DFT results

According to r²SCAN, Mg3Zn3S2Te3Se in Cm has a calculated bandgap of 2.03 eV.